Ru3O4 (P-1) / r2SCAN meta-GGA / formation energy from the elements: -0.93 eV per atom
niobium triselenide (P21/m) / r2SCAN+rVV10 / formation energy from the elements: -0.80 eV per atom
Nb5FeO14 (P1) / r2SCAN meta-GGA / formation energy from the elements: -2.73 eV per atom
NiRh2Sb3 (P-6m2) / r2SCAN+rVV10 / formation energy from the elements: -0.44 eV per atom